Crystal, Symmetry, Case, Method, Remark, Result
bare Cu(111), -, "C atom (bonded to H, C and S; one of 2 alike) of intact adsorbed thiophene, coverage 1.14 per nm²", r2SCAN ΔSCF on r2SCAN+rVV10 geometries, not checked against measurements, "core-level C 1s binding-energy shift (relative to C bonded to H, C and S in gaseous thiophene, after adding the adsorbate-free surface's work function) -1.08 eV; initial-state part of the C 1s shift (relative to C bonded to H, C and S in gaseous thiophene, after adding the adsorbate-free surface's work function) 1.80 eV; final-state (screening) part of the C 1s shift (relative to C bonded to H, C and S in gaseous thiophene, after adding the adsorbate-free surface's work function) -2.88 eV"
polar dissociation of an isolated GaF2I molecule to GaF2⁺ and I⁻ by electron impact, -, -, ωB97M-V//ωB97X-D3(BJ), not checked against measurements, thermochemical threshold energy at 0 K 9.16 eV
an O vacancy near the interface of amorphous Al2O3 on amorphous InGaZn4O7, -, "6.7 Å into the amorphous InGaZn4O7 from interface 2, at a site bonded to 1 Ga + 1 In + 1 Zn", HISS, one site in one model; not converged with the cell's size; a lower structure may be missing; the same calculation in HSE06 missed its lab check, effective correlation energy U (charge +1) -0.53 eV
protonolysis reaction SiH3N(CH3)2(g) + HI(g) → SiH2IN(CH3)2(g) + H2(g), -, -, transition-state theory with Eckart tunneling on ωB97M-V//ωB97X-D3(BJ), this method missed its lab check on rates, "log10 of the rate constant in cm³ molecule⁻¹ s⁻¹ (100 °C, high-pressure limit) -29.0; log10 of the rate constant in cm³ molecule⁻¹ s⁻¹ (200 °C, high-pressure limit) -25.7; log10 of the rate constant in cm³ molecule⁻¹ s⁻¹ (300 °C, high-pressure limit) -23.5; log10 of the rate constant in cm³ molecule⁻¹ s⁻¹ (400 °C, high-pressure limit) -22.0"
rhodium aluminide (RhAl), "Pm-3m, no. 221", Al antisite on the Rh site (Al_Rh), RPBE + dilute-defect thermodynamics, not checked against measurements, effective formation energy at low temperature (stoichiometric crystal) 2.79 eV
Rh cluster with 6 atoms on Rh(111), -, before reaction with the surface, PBEsol, the same calculation in r2SCAN+rVV10 missed its lab check; its magnetic state differs between methods, energy of the heaped or upright form less the flat-lying form 1.16 eV
bare W(110), -, "C atom (in C8H10O2Ru; bonded to O and Ru, and to 3 W of the surface) of the adsorbed product of the step Ru(dmbd)(CO)3 → Ru(dmbd)(CO)2* + CO* (dmbd = 2,3-dimethylbutadiene), coverage 0.88 per nm²", PBEsol ΔSCF on r2SCAN+rVV10 geometries, not checked against measurements; the product may have lower forms, "core-level C 1s binding-energy shift (relative to C bonded to O and Ru in gaseous Ru(dmbd)(CO)3, after adding the adsorbate-free surface's work function) -3.28 eV"
free pair of neutral sodium and krypton atoms, -, in the lowest electronic state located, scalar-relativistic r2SCAN, -, energy of the next electron configuration found above the lowest (0.25 Å apart) 0.97 eV; energy of the next electron configuration found above the lowest (0.3 Å apart) 0.19 eV; energy of the next electron configuration found above the lowest (0.35 Å apart) 0.99 eV; energy of the next electron configuration found above the lowest (0.6 Å apart) 0.74 eV; energy of the next electron configuration found above the lowest (0.7 Å apart) 0.27 eV; energy of the next electron configuration found above the lowest (0.8 Å apart) 0.75 eV
clean (0001) surface of ruthenium, -, "C atom (bonded to 3 H and O; one of 4 alike) of intact adsorbed Hf(OMe)4, adsorbed at a surface density of 0.99 × 10¹⁴ per cm²", r2SCAN ΔSCF on r2SCAN+rVV10 geometries, "not checked against measurements; the hole is probably overscreened in this small cell; a charge-transfer final state, so the main line may lie higher", "core-level C 1s binding-energy shift (relative to C bonded to 3 H and O in gaseous Hf(OMe)4, after adding the adsorbate-free surface's work function) -0.28 eV; final-state (screening) part of the C 1s shift (relative to C bonded to 3 H and O in gaseous Hf(OMe)4, after adding the adsorbate-free surface's work function) -1.45 eV"
amorphous oxide with a metal composition of In:Ga:Zn = 4:2:3, -, "O atom (of a hydroxyl; neighbours Zn at 2.01 Å (which has 4 O), Zn at 2.05 Å (5 O), In at 2.25 Å (4 O); H at 0.978 Å; 0.98 Å from the defect) at interstitial H (charge -1; as a hydroxyl; nearest metals Zn at 2.3 Å, Ga at 2.5 Å, Zn at 2.6 Å, In at 2.8 Å and Zn at 2.9 Å)", LAK on r2SCAN geometries, "such values missed their lab check; a learned potential made the glass; it may ionize in a larger cell; metals trap two of the electrons, and in HSE06 such forms are almost never as stable as charge +1; includes a lasting rearrangement of the glass", quadrupole coupling C_Q of ¹⁷O -5.44 MHz; field-gradient asymmetry η 0.26
CH3CH2OH(ads) → CH3CH2O(ads) + H(ads) on the Ir(111) surface, -, -, optB88-vdW//rev-vdW-DF2, the same calculation in rev-vdW-DF2 missed its lab check, activation barrier from the adsorbed reactant 0.75 eV; energy of the transition state relative to the gas-phase reactant -0.08 eV
gaseous WOCl4(OMe2)⁺, -, "doublet, cation of: tetrachloro(dimethyl ether)oxotungsten", ωB97X-D3(BJ), -, Hirshfeld charge on the W atom 0.68 e; Hirshfeld charge on the lone O on the central W -0.18 e; least positive Hirshfeld charge on one Cl atom 0.03 e; most positive Hirshfeld charge on one Cl atom 0.09 e; Hirshfeld charge on the dimethyl ether ligand 0.25 e; Hirshfeld spin population on the W atom 0.01
ZrCl4 adsorbed on amorphous SiO2 with 4.1 Si-CH3 per nm², -, "coverage 0.69 per nm², intact", r2SCAN+rVV10, "one small patch, and a learned potential made the glass; at best metastable, as a reacted form is lower in r2SCAN+rVV10", deformation energy of the surface 0.26 eV; deformation energy of the adsorbate 0.82 eV; interaction energy of the deformed adsorbate and surface -2.02 eV; nonlocal dispersion term of the adsorption energy -0.42 eV; zero-point energy change on adsorption 0.02 eV; highest harmonic wavenumber of the adsorbate 392 cm-1
low-density amorphous structure of InGaZnO4 at 4.75 grams per cubic centimetre, -, "O atom (neighbours Ga at 1.82 Å (which has 4 O), Zn at 1.95 Å (4 O), In at 2.08 Å (5 O); 3.28 Å from the defect) at an O vacancy (charge +1; the missing O was bonded to 2 In, 1 Ga and 1 Zn; nearest metals Ga at 2.1 Å, In at 2.1 Å, Zn at 2.6 Å, In at 2.6 Å and Zn at 3.5 Å)", r2SCAN, not checked against measurements; a learned potential made the glass; this form is never the stable one in HSE06, isotropic ¹⁷O hyperfine coupling -59.5 MHz; principal ¹⁷O hyperfine value (smallest in size) -52.2 MHz; principal ¹⁷O hyperfine value (middle in size) -52.5 MHz; principal ¹⁷O hyperfine value (largest in size) -73.8 MHz
"antipolar orthorhombic (Pbca) ZrO2 with Si on 6.25% of the cation sites, with the dopants filling adjacent cation planes in turn, normal to the polar phase's b axis", -, "stress-free, Zr30Si2O64 cell", r2SCAN+rVV10, -, volume per cation site 33.26 Å³
amorphous In-Ga-Zn oxide (In:Ga:Zn = 1:4:1), -, "Ga atom (bonded to 4 O; 3.82 Å from the defect) at interstitial H (charge +1; as a hydroxyl; nearest metals Ga at 2.3 Å, Zn at 2.5 Å, Ga at 2.5 Å, Ga at 2.5 Å and Zn at 2.8 Å)", LAK on r2SCAN geometries, such values missed their lab check; a learned potential made the glass, quadrupole coupling C_Q of ⁷¹Ga 13.5 MHz
"H-covered pseudomorphic Si0.75Ge0.25(001)-2×1 with the in-plane lattice of Si, film strain −1.0%", -, "reaction PH3(g) + H* → PH2* + H2(g) (exchange with a surface group; the two bonds swap partners) at a surface Si atom, 2.36 nm² supercell", r2SCAN+rVV10, one random arrangement of the alloy, P-Si distance at the transition state (a bond that the reaction forms) 2.32 Å; H-H distance at the transition state (a bond that the reaction forms) 1.28 Å; P-H distance at the transition state (a bond that the reaction breaks) 1.53 Å; Si-H distance at the transition state (a bond that the reaction breaks) 1.80 Å; lower bound on the transition state's imaginary frequency 1366 cm-1
H_O (one H on an O site) in amorphous In-Ga-Zn oxide with In:Ga:Zn = 1:2:1, -, "charge state 0, H–Ga bonds 1.60 and 2.20 Å, H–In bond 2.23 Å, shortest H–O distance 2.65 Å", r2SCAN, a learned potential made the glass, Bader charge of H -0.42 e
amorphous Si3N4 with 4.3×10¹⁴ cm⁻² NH2 and 4.3×10¹⁴ cm⁻² NH, -, "reaction triazole → C2H2N3* + H* (by N-H scission, opening one of the surface's Si-N bonds; triazole = 1,2,4-triazole), surface cell area 1.16 nm²", ωB97M-V//r2SCAN+rVV10, r2SCAN+rVV10 missed its lab check on barriers; a lower path may exist; an unconfirmed saddle; its edge-sharing tetrahedra may be unusually reactive; one patch of a glass that a learned potential made; the slab has a lower form, activation barrier (from the adsorbed state) 0.92 eV; transition-state energy (relative to the separated reactants) -0.19 eV
sapphire (aluminum oxide), -, "Al interstitial (Al_i), charge +2, spin 1/2, about C3 symmetry, nucleus: Al with 3 O at 1.77 Å and 1 Al at 2.25 Å, with the most spin", PBEsol on HSE06 geometries, this charge is never the stable one; the isotropic part lacks core polarization, isotropic ²⁷Al hyperfine coupling a 1233 MHz; axial ²⁷Al hyperfine coupling b (A∥ = a + 2b) 41.8 MHz
monoclinic gallium(III) oxide, -, "Hf at the Ga position next to a H interstitial defect (Hf_Ga–H_i), charge 0, at a 6-fold site of Ga, Cs symmetry, local vibrational mode: the 2nd highest of 3", r2SCAN, -, isotope shift of the harmonic wavenumber (D in place of the defect's H) -336.1 cm-1; harmonic H/D wavenumber ratio (D in place of the defect's H) 1.350; isotope shift of the harmonic wavenumber (¹⁸O in place of ¹⁶O at an O 2.26 Å from the defect's H) -3.3 cm-1
amorphous oxide with a metal composition of In:Ga:Zn = 2:1:2, -, "Ga atom (bonded to 4 O; 3.91 Å from the defect) at an O vacancy holding one H (charge +1; as H on metal; the missing O was bonded to 2 In and 2 Zn; nearest metals In at 2.1 Å, In at 2.3 Å, Zn at 2.5 Å, Zn at 3.1 Å and In at 3.7 Å)", r2SCAN, such values missed their lab check; a learned potential made the glass, quadrupole coupling C_Q of ⁷¹Ga -25.1 MHz; field-gradient asymmetry η 0.19
gas-phase dissociative electron attachment e⁻ + GeMe3(OMe) → GeMe2(OMe) + CH3⁻, -, -, B2GP-PLYP-D3(BJ)//ωB97X-D3(BJ), not checked against measurements, thermochemical threshold energy at 0 K 3.42 eV
O at the Cu(111)/β-Si3N4(0001) coincidence interface, -, "0.50 nm² of interface per solute atom, surface cell ratio 9:1, relative rotation 0°, residual Si3N4 strain -0.3% / -0.3%", RPBE, "not checked against measurements; an idealized interface, with no sites tried inside the Si3N4", segregation energy from an interstitial site in bulk Cu (negative if bound) (most stable site) -2.88 eV
"aqueous cleavage of the Si-C bond of Si(OH)3-CH2OH (a cluster model of a low-k film, as made or after a plasma) by acid hydrolysis with H3O⁺", -, "3 extra explicit H2O, [etchant] = 1 M, dissociative mechanism", ωB97M-V/SMD//B3LYP-D4, "this method missed its lab check; probably too high, as the hydronium must stay beside the bond", gas-phase electronic part of the Gibbs energy barrier at 25 °C 84.0 kJ/mol; continuum solvation part of the Gibbs energy barrier at 25 °C 41.5 kJ/mol; zero-point part of the Gibbs energy barrier at 25 °C 3.2 kJ/mol; thermal enthalpy part of the Gibbs energy barrier at 25 °C -5.0 kJ/mol; entropic (-TΔS) part of the Gibbs energy barrier at 25 °C 63.1 kJ/mol
gaseous WF6⁻, -, "doublet, anion of: tungsten hexafluoride", ωB97X-D3(BJ), -, shortest W-F distance (center to ligand) 1.898 Å; longest W-F distance (center to ligand) 1.918 Å; smallest F-W-F angle 87 degrees; largest F-W-F angle 180 degrees
pristine (010) facet of Pnma NiSi (smallest lattice constant b), -, "Mo atom (in F5Mo; bonded to 5 F, and to Si and Ni of the surface) of reacted MoF6 (split into F4Mo (on Ni and Si) and 2 × F (on Si)), adsorbed at a surface density of 0.89 × 10¹⁴ per cm²", PBEsol ΔSCF on r2SCAN+rVV10 geometries, "its lab check passed, but had no case like this; the thin slab distorts; the surface is metastable, as it has a lower form; its calibration, in a metal, may not carry over; other products may be lower; less sure for a transition metal in a compound", "core-level Mo 3d5/2 binding energy (from the Fermi level, calibrated to one measured line) 229.25 eV"
one N2 molecule on free-standing monolayer 1H-MoS2 with one Mo vacancy, -, -, r2SCAN+rVV10, "r2SCAN+rVV10 missed its lab check on the few such cases measured; the gas bonds to the opening on its way, and may stay there", energy relative to the free gas (at the transition state for passing through) 3.38 eV; barrier to pass through the sheet from its physisorption well 3.48 eV
short-circuited Ru(0001)/wurtzite AlN(0001)/Ru(0001) capacitor, -, "8 cation planes thick, hcp Ru strained to fit the film, abrupt single-domain model", r2SCAN+rVV10, not checked against measurements, lower principal strain of the electrode to fit the film (positive if tensile) -0.5 %; higher principal strain of the electrode to fit the film (positive if tensile) -0.5 %
gas-phase silylation WH2Cp2 + SiH4 → WH2(SiH3)Cp + CpH, -, -, PBE0-D3(BJ)//ωB97X-D3(BJ), not checked against measurements; a ground state's spin is unsure; strong spin-orbit coupling is left out, reaction enthalpy at 298 K 298.4 kJ/mol
"monoclinic HfO2, space group P21/c", -, "polar-phase (101) in-plane lattice, ε_∥ = -2%, this phase in its lowest-energy epitaxial orientation", r2SCAN, not checked against measurements; the monoclinic phase is strongly distorted, energy relative to the polar Pca21 film 6.2 meV per formula unit
amorphous In-Ga mixed oxide with a molar In-to-Ga ratio of 1:2, -, "O atom (bonded to 2 In and 1 Ga; 2.86 Å from the defect) at interstitial H (charge -1; as H on metal; nearest metals In at 1.8 Å, Ga at 1.9 Å, Ga at 3.2 Å, In at 3.3 Å and Ga at 3.7 Å)", HSE06 on r2SCAN geometries, such values missed their lab check; a learned potential made the glass; usually not the lowest form at this charge, quadrupole coupling C_Q of ¹⁷O 5.37 MHz